First-principles data

r²SCAN+rVV10 gives Bi6 O20 P4 Pb1 (P-1) a magnetic moment per atom of 0.00 μB/atom.